Simulation summary

Formula, Theory, Remark, Computed gap without tail states [eV]
amorphous S₀.₆As₀.₂₅Ge₀.₁₅, HSE06, a learned potential made the glass, 2.96